Computed values

According to r2SCAN on r2SCAN+rVV10 geometries, a surface Hf atom (bonded to 6 O, and to N of the adsorbate; 1.8 Å below the adsorbate-free surface's top heavy atom) beside the adsorbed product of the step O-Zr(C5H5)(NMe2)2* + H2O → O-Zr(C5H5)(NMe2)(OH)* + HNMe2 (earlier: ZrCp(NMe2)3 binds at O-H and loses NMe2 as HNMe2) on hydroxylated (1̄11) surface of monoclinic HfO₂ with 2.3 terminal and 2.3 bridging OH groups per nm² (adsorbate coverage of 0.76 per nm²) (remark: the product may have lower forms) has a ground-state Bader charge of Hf of 2.64 e and a final-state Bader charge of Hf, including the core-hole charge of 2.76 e.